Calculated properties

YSb$_{3}$S$_{6}$ in P2$_{1}$/m by r2SCAN+rVV10 => crystallographic density D$_{x}$ 4.55 g cm⁻³, decomposition energy ΔE$_{d}$ (compound minus competing phases) 46 meV atom⁻¹, cohesion energy 3.90 eV atom⁻¹
CaWF$_{6}$ in R-3 by r²SCAN => crystallographic density D$_{x}$ 4.14 g cm⁻³, decomposition energy ΔE$_{d}$ (compound minus competing phases) 69 meV atom⁻¹, cohesion energy 5.12 eV atom⁻¹
HfZr2N3 in P-3m1 by r²SCAN => crystallographic density D$_{x}$ 9.36 g cm⁻³, decomposition energy ΔE$_{d}$ (compound minus competing phases) 40 meV atom⁻¹, cohesion energy 7.28 eV atom⁻¹, density of states at the Fermi energy 0.32 per eV per atom
MgBeSi$_{2}$N$_{4}$ in I-4 by r²SCAN => crystallographic density D$_{x}$ 3.19 g cm⁻³, decomposition energy ΔE$_{d}$ (compound minus competing phases) 92 meV atom⁻¹, cohesion energy 5.54 eV atom⁻¹
palmierite-type Ba$_{3}$(PO$_{4}$)$_{2}$, no spin by r²SCAN => crystallographic density D$_{x}$ 5.22 g cm⁻³, cohesion energy 5.89 eV atom⁻¹ [expt.: Ba3(PO4)2 (R-3m): density = 5.25 g/cm³]
Co2FeGe in P4/mmm by r²SCAN => crystallographic density D$_{x}$ 8.77 g cm⁻³, decomposition energy ΔE$_{d}$ (compound minus competing phases) 50 meV atom⁻¹, cohesion energy 4.65 eV atom⁻¹, density of states at the Fermi energy 0.24 per eV per atom
CuNb$_{2}$CS$_{2}$ in P3m1 by GGA-PBEsol => crystallographic density D$_{x}$ 6.32 g cm⁻³, decomposition energy ΔE$_{d}$ (compound minus competing phases) 37 meV atom⁻¹, density of states at the Fermi energy 0.29 per eV per atom
MgHgO$_{2}$ in R-3m by r2SCAN+rVV10 => crystallographic density D$_{x}$ 8.12 g cm⁻³, decomposition energy ΔE$_{d}$ (compound minus competing phases) 1 meV atom⁻¹, cohesion energy 3.80 eV atom⁻¹
Sr$_{32}$HfV$_{7}$N$_{32}$ in P1 by r²SCAN => crystallographic density D$_{x}$ 4.65 g cm⁻³, decomposition energy ΔE$_{d}$ (compound minus competing phases) 22 meV atom⁻¹, cohesion energy 4.58 eV atom⁻¹
ScIrSi$_{2}$ in Pnma by r²SCAN => crystallographic density D$_{x}$ 8.00 g cm⁻³, decomposition energy ΔE$_{d}$ (compound minus competing phases) 6 meV atom⁻¹, cohesion energy 6.06 eV atom⁻¹, density of states at the Fermi energy 0.15 per eV per atom
NbW$_{5}$ in Cmmm by revTPSS => crystallographic density D$_{x}$ 17.57 g cm⁻³, density of states at the Fermi energy 0.39 per eV per atom
Ca$_{2}$Ag$_{3}$ in Cmce by r²SCAN => crystallographic density D$_{x}$ 5.47 g cm⁻³, decomposition energy ΔE$_{d}$ (compound minus competing phases) 30 meV atom⁻¹, cohesion energy 2.82 eV atom⁻¹, density of states at the Fermi energy 0.45 per eV per atom
Ba2MnRuO6 in R-3m by r²SCAN => crystallographic density D$_{x}$ 6.54 g cm⁻³, decomposition energy ΔE$_{d}$ (compound minus competing phases) 6 meV atom⁻¹, cohesion energy 5.39 eV atom⁻¹
Bi$_{2}$FeGaO$_{6}$ in R3 by r²SCAN => crystallographic density D$_{x}$ 8.59 g cm⁻³, decomposition energy ΔE$_{d}$ (compound minus competing phases) 41 meV atom⁻¹, cohesion energy 4.44 eV atom⁻¹
Ru$_{16}$AuSi$_{15}$ in Fm-3m by r²SCAN => crystallographic density D$_{x}$ 9.22 g cm⁻³, decomposition energy ΔE$_{d}$ (compound minus competing phases) 60 meV atom⁻¹, cohesion energy 6.00 eV atom⁻¹, density of states at the Fermi energy 0.22 per eV per atom
HfRh$_{2}$Au in P4/mmm by r²SCAN => crystallographic density D$_{x}$ 15.33 g cm⁻³, decomposition energy ΔE$_{d}$ (compound minus competing phases) -26 meV atom⁻¹, cohesion energy 5.93 eV atom⁻¹, density of states at the Fermi energy 0.67 per eV per atom